Simulation summary

* hydrogen-terminated Si(110) surface, reaction SiHCl3(g) + H* → SiHCl2* + HCl(g) (exchange with a surface group; the two bonds swap partners) at a surface Si atom, 1.25 nm² cell: RPBE//r2SCAN+rVV10 (remark: not checked against measurements) adsorption energy prior to reaction, negative for binding 0.16 eV, reaction energy from separated reactants to separated products 1.10 eV, pre-desorption reaction energy, from separated reactants to adsorbed products 1.14 eV, product desorption energy -0.04 eV